DFT results

Compound	Method	Remark	Result
H in Ti-doped Cu (100 ppm Ti, 300 °C)	DFT-PBE	-	migration barrier height 0.355 eV; binding energy of the trap 0.177 eV
D in Ir with 10 ppm Ti at 500 °C and +1.2 GPa	DFT-PBE	positive pressure is hydrostatic tension	migration barrier height 0.405 eV; binding energy of the trap 0.149 eV
D in Ir with 220 ppm Rh at 440 °C	our DFT code (LDA)	-	migration barrier height 0.476 eV; binding energy of the trap 0.140 eV; log10 of the apparent Sieverts constant in mol m⁻³ Pa^(−1/2) -5.22; log10(permeability, mol/(s·m·Pa^0.5)) -15.43
H in Pd (10 ppm vacancies, 125°C)	VASP (PBEsol)	-	migration barrier height 0.318 eV; binding energy of the trap 0.182 eV; log10 of the apparent Sieverts constant in mol m⁻³ Pa^(−1/2) 3.54; log10(permeability, mol/(s·m·Pa^0.5)) -6.945